Simulation summary

Task: estimate the r²SCAN+rVV10 result for antipolar orthorhombic (Pbca) HfO2 doped with 6.25 cat.% Er, charge-compensated by oxygen vacancies on 1.56% of the O sites (clamped to the polar phase's (001) plane at 0% biaxial strain, in its own lowest orientation, one quasi-random Hf30Er2O63 cell).
Answer: average effective coordination number of Er 6.9, average bond distance of Er to its bonded neighbors 2.277 Å, average effective coordination number of Hf 6.7, average bond distance of Hf to its bonded neighbors 2.129 Å, average effective coordination number of O 3.4 and average bond distance of O to its bonded neighbors 2.134 Å